Calculated properties

## In1 La3 Mg2 in P-3m1
DFT-r2SCAN results
logarithmic moment ω_log of the Eliashberg spectral function at the r2SCAN level: 7.9 meV
intrinsic London penetration depth calculated with r²SCAN: 91 nm
clean-limit coherence length (r2SCAN): 121 nm
superconducting gap variation over the Fermi surface (r2SCAN): 28 %
r2SCAN product λ⟨ω²⟩ of EPC constant and mean square phonon frequency: 93 meV²